Computed values

[DFT-HSE06] yavapaiite-type GeO₈P₂Sr [C2/m, #12], tin-for-germanium substitution (Sn_Ge), 1 in every 4 substituted: calculated widest band gap in the vicinity of the Fermi level = 6.238 eV, calculated occupied-unoccupied gap = 6.238 eV
[DFT-HSE06] Ruddlesden-Popper Ba₂O₄Zr, scandium-for-zirconium substitution (Sc_Zr), 1 in every 5 substituted: calculated widest band gap in the vicinity of the Fermi level = 4.294 eV, calculated occupied-unoccupied gap = 0.439 eV, cell spin magnetic moment = 1 μB, largest on-site spin moment = 0.351 μB
[M06] orthorhombic Al₆As₅P [C222, #21], neutral phosphorus on the aluminum site (P_Al) (next to 3 As and 1 P), calculated in a cell of 48 atoms (remark: doubtful): calculated widest band gap in the vicinity of the Fermi level = 1.582 eV
[DFT-HSE06] cubic F₆MnRb₂V [Fm3̄m, #225]: calculated widest band gap in the vicinity of the Fermi level = 3.538 eV, calculated occupied-unoccupied gap = 3.538 eV, largest on-site spin moment = 4.258 μB
[RS-DDH] monoclinic Al₂N₆Sc₃Y [C2/m, #12], neutral yttrium on the scandium site (Y_Sc) (site 2 of 2), calculated in a cell of 36 atoms: calculated widest band gap in the vicinity of the Fermi level = 1.256 eV, calculated occupied-unoccupied gap = 1.256 eV
[HSE12s] SrRh2P2 [P3221], Ir substituting for Rh (site 2 of 2), 1 in 12: calculated widest band gap in the vicinity of the Fermi level = 0.510 eV, calculated occupied-unoccupied gap = 0.510 eV
[DFT-HSE06] InAlPSb [P2221], As substituting for Sb, 12.5% As: calculated widest band gap in the vicinity of the Fermi level = 1.000 eV, calculated occupied-unoccupied gap = 1.000 eV
[DFT (LDA)] tetragonal F₂MnS₂Sr₂ [P4̄m2, #115], indium-for-manganese substitution (In_Mn), 1 in every 4 substituted (remark: doubtful: the moment doesn't fit the electron count, so bands are partly filled on this k-mesh): calculated widest band gap in the vicinity of the Fermi level = 0.556 eV, calculated occupied-unoccupied gap = 0.000 eV